## Be2PN3 (Imm2, #44)
PBE results
mean atomic volume: 7.9 Å3/atom

## MnOs (P63/mmc)
r2SCAN results
mean atomic volume: 13.6 Å3/atom